* ordered GaAlSe1.5S1.5 (P1, no. 1), 1:1 superlattice: r²SCAN0 theoretical band gap Eg 3.63 eV
* ordered LiBr0.5Cl0.5 (P-3m1, no. 164), 3:3 superlattice: DFT (r2SCAN) average volume per atom 18.6 A^3/atom